DFT results

According to the RPA on two polymorphs (on r2SCAN's orbitals), tetragonal LiGe in P4/mmm has a ΔE_RPA (this structure minus the other) of 57 meV atom⁻¹.